Formula  Symmetry  Case  Functional  Remark  Result
Sc4Pd5Ag  P4/mmm  -  HSE06  -  DOS within ~0.2 eV of E$_F$ 0.445 states/eV per atom
TaPt5  Cmmm  (010) surface, 5.9 Å film  r²SCAN+SOC  -  DOS within ~0.2 eV of E$_F$ 0.567 states/eV per atom
LaIr2Al3  Cmcm  (110) surface, 12.3 Å film  r2SCAN  -  DOS within ~0.2 eV of E$_F$ 0.512 states/eV per atom
ScRhCuAl  F-43m  (110) surface, 13.1 Å film  HISS  -  DOS within ~0.2 eV of E$_F$ 0.457 states/eV per atom
Ge$_2$Pd$_7$Sn(100) slab  I4/mmm, no. 139  4.0 Å thick film  r2SCAN  doubtful  DOS within ~0.2 eV of E$_F$ 0.415 states/eV per atom
C$_5$MoTa$_2$Zr$_2$  Imm2, no. 44  -  PBEsol  -  DOS within ~0.2 eV of E$_F$ 0.328 states/eV per atom; polycrystalline shear modulus in the Voigt-Reuss-Hill approximation 201.5 GPa; modulus of elasticity (Hill average) 494.1 GPa; Poisson's ratio ν$_H$ in the Hill approximation 0.226; isotropic aggregate V$_P$ 7.466 km s⁻¹; shear sound speed (polycrystalline) 4.443 km s⁻¹
ZrTiAs  I4/mmm  (100) surface, 3.7 Å film  r2SCAN  -  DOS within ~0.2 eV of E$_F$ 1.414 states/eV per atom
Ni$_3$Sn  I4/mmm, no. 139  -  LDA  -  DOS within ~0.2 eV of E$_F$ 0.665 states/eV per atom; mean Fermi speed 3.828 10⁵ m/s